Calculated properties

| formula | symmetry | functional | result |
|---|---|---|---|
| orthorhombic ordered HfSn₀.₅Ge₀.₅O₄ | Cmm2, orthorhombic | HSE03 | computed band gap 4.05 eV |
| rhombohedral SrRaBr₄ | R3̄m, rhombohedral | DFT (LDA) | hole mass (harmonic mean over directions) 1.037 m_e |